DFT results

KBe2BO3Br2 (space group R32) | r2SCAN meta-GGA | density 2.841 g/cm³ | mean distance to the nearest neighbour 1.836 Å | lattice constant a 4.461 Å | lattice constant c 28.05 Å | mean distance from the Br site to its first shell of neighbours 2.288 Å